DFT results

the reaction (Cp)* → CHCHCHCHCH* on Si-terminated hexagonal MoSi2(10-11); rev-vdW-DF2 (remark: this method missed its lab check); activation energy (Ea) relative to the adsorbed reactant state 1.03 eV
gas-phase dissociative ionization e⁻ + Ti(MeCp)F3 → Ti(MeCp)F2⁺ + F + 2 e⁻; B2GP-PLYP-D3(BJ)//ωB97X-D3(BJ) (remark: not checked against measurements); 0 K thermochemical threshold energy 12.87 eV